Computed values

Q: What does r2SCAN+rVV10 with HSE06 band edges give for the pyrite-type PdSb2(111)/α-B6O(0001) contact (remark: this method failed a lab check: a barrier's change between two metals on one substrate)?
A: The n-type barrier height is 0.305 eV and the p-type barrier height is 2.50 eV.

Q: What does r2SCAN+rVV10 with HSE06 band edges give for the fcc Au(100)/rhombohedral AgScO2(01-12) contact, lattice match 3 (remark: this method failed a lab check: a barrier's change between two metals on one substrate)?
A: The n-type barrier height is 1.81 eV and the p-type barrier height is 1.71 eV.

Q: What does r2SCAN+rVV10 with HSE06 band edges give for the orthorhombic CuTe(001)/anti-Ruddlesden-Popper Ca4P2O(001) contact (remark: this method failed a lab check: a barrier's change between two metals on one substrate)?
A: The n-type barrier height is 1.58 eV and the p-type barrier height is 0.459 eV.

Q: What does r2SCAN+rVV10 with HSE06 band edges give for the A15 Nb3Au(100)/tetragonal Ba4Sb2O(001) contact (remark: this method failed a lab check: a barrier's change between two metals on one substrate)?
A: The n-type barrier height is 0.168 eV and the p-type barrier height is 0.788 eV.

Q: What does r2SCAN with hybrid band edges give for amorphous Ta0.7La0.3O2.2 on 4H-SiC (remark: a learned potential made the glass; this method failed a lab check: barrier for electrons)?
A: The conduction band offset of the insulator with respect to the semiconductor is 0.494 eV.

Q: What does r2SCAN+rVV10 with HSE06 band edges give for P63/mmc Mg(0001) on Pnma SrZrO3(010), fit 4 (remark: this method failed a lab check: a barrier's change between two metals on one substrate)?
A: The n-type barrier height is 0.830 eV and the p-type barrier height is 4.47 eV.

Task: estimate the r2SCAN+rVV10 with HSE06 band edges result for the bcc Ta(110)/trigonal SiO2(01-11) contact, lattice match 4 (remark: this method failed a lab check: a barrier's change between two metals on one substrate).
Answer: n-type barrier height 2.79 eV and p-type barrier height 5.08 eV

Q: What does r2SCAN+rVV10 with HSE06 band edges give for the phosphorene monolayer/Cd(10-10) interface (remark: this method failed a lab check: a barrier's change between two contacts, against spectra)?
A: The n-type barrier height is 0.290 eV and the p-type barrier height is 1.23 eV.

Task: estimate the r2SCAN+rVV10 with HSE06 band edges result for the cubic FeCo(110)/rock-salt NiO(100) contact (remark: this method failed a lab check: a barrier's change between two metals on one substrate).
Answer: n-type barrier height 2.53 eV and p-type barrier height 2.10 eV

Q: What does r2SCAN+rVV10 with HSE06 band edges give for the tetragonal VNi3(101)/cubic LaAlO3(110) contact (remark: this method failed a lab check: a barrier's change between two metals on one substrate)?
A: The n-type barrier height is 1.16 eV and the p-type barrier height is 3.71 eV.

Q: What does r2SCAN+rVV10 with HSE06 band edges give for the hexagonal YCu5(10-10)/monoclinic B4C(010) contact (remark: this method failed a lab check: a barrier's change between two metals on one substrate)?
A: The n-type barrier height is 2.36 eV and the p-type barrier height is 1.43 eV.

Q: What does r2SCAN+rVV10 with HSE06 band edges give for the δ-NbN(100)/wurtzite-stannite Cu2MgSiSe4(010) contact (remark: this method failed a lab check: a barrier's change between two metals on one substrate)?
A: The n-type barrier height is 0.410 eV and the p-type barrier height is 1.71 eV.

Task: estimate the r2SCAN+rVV10 with HSE06 band edges result for the rutile IrO2(110)/tetragonal PbClF(001) contact (remark: this method failed a lab check: a barrier's change between two metals on one substrate).
Answer: n-type barrier height 1.83 eV and p-type barrier height 2.46 eV

Q: What does r2SCAN+rVV10 with HSE06 band edges give for the hexagonal ZrB2(10-11)/hexagonal Sc2O2S(0001) contact (remark: this method failed a lab check: a barrier's change between two metals on one substrate)?
A: The n-type barrier height is 0.688 eV and the p-type barrier height is 2.55 eV.

Task: estimate the r2SCAN+rVV10 with HSE06 band edges result for the SnSe2 monolayer/Zn(0001) interface (remark: this method failed a lab check: a barrier's change between two contacts, against spectra).
Answer: n-type barrier height 0.0437 eV and p-type barrier height 1.39 eV

Task: estimate the r2SCAN+rVV10 with HSE06 band edges result for Fm-3m Au(111) on R-3m Ba3V2O8(0001) (remark: this method failed a lab check: a barrier's change between two metals on one substrate).
Answer: n-type barrier height 3.72 eV and p-type barrier height 1.62 eV